First-principles data

According to r2SCAN, monoclinic LaNpO₈Y₂ (No. 10) has a number of electrons in occupied 5d states per La atom of 1.1, a centroid of the occupied La 5d PDOS (E_VBM = 0) of -2.71 eV, a number of electrons in occupied 4f states per La atom of 0.3, a centroid of the occupied La 4f PDOS (E_VBM = 0) of -1.46 eV, a number of electrons in occupied 4d states per Y atom of 1.1 and a centroid of the occupied Y 4d PDOS (E_VBM = 0) of -2.96 eV. According to r2SCAN, Ba12Ag6Zn (Im-3) has an enthalpy of formation of -0.15 eV per atom. According to r²SCAN+rVV10, monoclinic Cs₂CuI₆Y (No. 12) has a centroid of the occupied I 5p PDOS (E_VBM = 0) of -2.27 eV. According to r2SCAN, cubic MgSn₃ (No. 221) has a bulk modulus of 51 GPa. According to HSE06, rhombohedral BiCl₆Cu₂K (No. 148) has a calculated direct band gap of 3.53 eV, a calculated band gap with SOC of 2.55 eV and a calculated lowest direct bandgap including spin-orbit interaction of 2.61 eV. According to r2SCAN, tetragonal BaGe₃Mg₄ (No. 123) has a reflectivity at 450 nm of 55 %, a reflectivity at 550 nm of 50 %, a reflectivity at 633 nm of 47 % and a reflectivity at 650 nm of 47 %. According to r²SCAN shifted to the HSE06 gap, monoclinic F₈Na₂RbSn (No. 10) has a direct absorption edge (α = 1 μm⁻¹) of 4.56 eV, a calculated optical absorption onset relative to Eg of 0.02 eV, a direct absorption edge (α = 10 μm⁻¹) of 4.86 eV, a direct-transition absorption coefficient α(589 nm) of 0.00 per μm and an ideal solar conversion efficiency of a 0.5 micron thick PV cell without phonon-assisted absorption of 0.0 %. At the r2SCAN level, tetragonal F₆Na₂Sb (No. 136) shows an enthalpy of formation of -2.67 eV per atom.